Calculated properties

AlBa2O6Ru (R-3m, No. 166) | r2SCAN meta-GGA | nearest neighbours (Al–O): 1.91 Å | nearest neighbours (Ru–O): 1.95 Å | nearest neighbours (Ba–O): 2.78 Å
Mn2Ni (I41/amd, No. 141) | r2SCAN meta-GGA | bulk modulus: 121 GPa
Ba2PbPuS5 (Cmc21, No. 36) | r2SCAN+rVV10 | electrons per atom (filled shells, Pu 5f): 5.1 | band centre from the Fermi level (filled shells, Pu 5f): -1.59 eV | electrons per atom (filled shells, S 3p): 4.9 | band centre from the Fermi level (filled shells, S 3p): -2.51 eV
CGa2Mn4N (P-3m1, No. 164) | r2SCAN meta-GGA | log moment slope with log volume: 0.98 | hydrostatic bulk modulus: 123 GPa